Simulation summary

Q: What does r2SCAN meta-GGA give for a Pd8Si(101) slab (#139)?
A: The WF is 4.68 eV.